{"compound": "the gas-phase reaction Ga(NEtMe)3 + NH3 → Ga(NH2)(NEtMe)2 + HNEtMe", "method": "PBE0-D3(BJ)", "magnitude of the imaginary frequency at the transition state [1/cm]": 1292, "TS N-H bond distance (cleaving bond) [Å]": 1.259, "TS Ga-N bond distance (cleaving bond) [Å]": 2.011, "length of the incipient N-H bond at the first-order saddle point [Å]": 1.360, "length of the incipient Ga-N bond at the first-order saddle point [Å]": 2.010}
{"compound": "the gas-phase reaction ZnH(OiPr) → Zn + iPrOH", "method": "PBE0-D3(BJ)", "magnitude of the imaginary frequency at the transition state [1/cm]": 1094, "TS Zn-H bond distance (cleaving bond) [Å]": 1.611, "TS Zn-O bond distance (cleaving bond) [Å]": 1.933, "length of the incipient O-H bond at the first-order saddle point [Å]": 1.671}
{"compound": "gas-phase reaction Al(OiPr)3 + H2O → Al(OH)(OiPr)2 + iPrOH", "method": "PBE0-D3(BJ)", "magnitude of the imaginary frequency at the transition state [1/cm]": 1042, "TS O-H bond distance (cleaving bond) [Å]": 1.209, "TS Al-O bond distance (cleaving bond) [Å]": 1.834, "length of the incipient O-H bond at the first-order saddle point [Å]": 1.237, "length of the incipient Al-O bond at the first-order saddle point [Å]": 1.867}
{"compound": "the gas-phase reaction Ga(nPr)Cl2 → GaHCl2 + propene", "method": "PBE0-D3(BJ)", "magnitude of the imaginary frequency at the transition state [1/cm]": 784, "TS C-H bond distance (cleaving bond) [Å]": 1.703, "TS Ga-C bond distance (cleaving bond) [Å]": 2.061, "length of the incipient Ga-H bond at the first-order saddle point [Å]": 1.661}
{"compound": "gas-phase reaction V(NEtMe)4 → V(NHMe)(NEtMe)3 + C2H4", "method": "PBE0-D3(BJ)", "magnitude of the imaginary frequency at the transition state [1/cm]": 668, "TS C-H bond distance (cleaving bond) [Å]": 1.763, "TS N-C bond distance (cleaving bond) [Å]": 1.534, "length of the incipient N-H bond at the first-order saddle point [Å]": 1.126}
{"compound": "gas-phase reaction Ru(allyl)2(cod) + NH3 → Ru(allyl)(NH2)(cod) + propene", "system": "cod: 1,5-cyclooctadiene", "method": "PBE0-D3(BJ)", "magnitude of the imaginary frequency at the transition state [1/cm]": 1252, "TS N-H bond distance (cleaving bond) [Å]": 1.406, "TS Ru-C bond distance (cleaving bond) [Å]": 2.529, "length of the incipient C-H bond at the first-order saddle point [Å]": 1.315, "length of the incipient Ru-N bond at the first-order saddle point [Å]": 2.090}
{"compound": "gas-phase reaction Zr(vinyl)(OMe)3 → ZrH(OMe)3 + C2H2", "method": "PBE0-D3(BJ)", "magnitude of the imaginary frequency at the transition state [1/cm]": 366, "TS C-H bond distance (cleaving bond) [Å]": 1.896, "TS Zr-C bond distance (cleaving bond) [Å]": 2.529, "length of the incipient Zr-H bond at the first-order saddle point [Å]": 1.905}
{"compound": "gas-phase reaction Cu(acac)2 + H2 → CuH(acac) + Hacac", "system": "acac: acetylacetonato", "method": "PBE0-D3(BJ)", "magnitude of the imaginary frequency at the transition state [1/cm]": 648, "length of the cleaving H-H bond at the saddle point [Å]": 0.937, "TS Cu-O bond distance (cleaving bond) [Å]": 2.848, "length of the incipient O-H bond at the first-order saddle point [Å]": 1.330, "length of the incipient Cu-H bond at the first-order saddle point [Å]": 1.652}